[r2SCAN meta-GGA] MgO₂ [Pnnm]: volume = 9.6 Å³/atom
[PET-MAD-S 1.6 (machine-learned potential)] SrB2PtO6 [R-3], +2% biaxial strain in the (11-20) plane: volume = 11.9 Å³/atom